DFT results

r²SCAN + SOC gives orthorhombic La₃AsS₆ (Cmc2₁) a undoped carriers of each sign (900 K) of 1e+15 per cm³.
r²SCAN+rVV10 gives triclinic C₁₃H₅Cl₄N₂S (P1̄) a nearest neighbours (C–H) of 1.08 Å, a nearest neighbours (C–N) of 1.33 Å, a nearest neighbours (C–C) of 1.39 Å, a nearest neighbours (N–S) of 1.61 Å and a nearest neighbours (C–Cl) of 1.71 Å.
r²SCAN+U gives BiFe2InO6 (R3) a rms displacement along one axis at 298 K (Bi) of 0.077 Å, a rms displacement along one axis at 298 K (Fe) of 0.069 Å, a rms displacement along one axis at 298 K (In) of 0.068 Å and a rms displacement along one axis at 298 K (O) of 0.080 Å.
r2SCAN predicts that 19H-SiC (P3m1) has an electron Frohlich coupling of 0.386, an electron polaron binding of 47 meV and an electron polaron mass of 0.54 m_e.
r²SCAN+rVV10 gives YTa6Cl18 (R-3) a nearest neighbours (Ta–Cl) of 2.44 Å and a nearest neighbours (Y–Cl) of 2.64 Å.
r2SCAN gives SmAuPb (P63/mmc) a field gradient Vzz (Au) of 17.2 ×10²¹ V/m², a field gradient's asymmetry (Au) of 0.00, a quadrupole coupling size (Au) of 228 MHz and a highest NQR line (Au) of 114 MHz.
r2SCAN predicts that LaMnIrSi2 (I-4m2) has a field gradient's asymmetry (Mn) of 0.80.
r2SCAN gives tetragonal Zn₅SeS₄ (I4̄m2) a rms displacement along one axis at 298 K (Zn) of 0.105 Å, a rms displacement along one axis at 298 K (Se) of 0.094 Å and a rms displacement along one axis at 298 K (S) of 0.092 Å.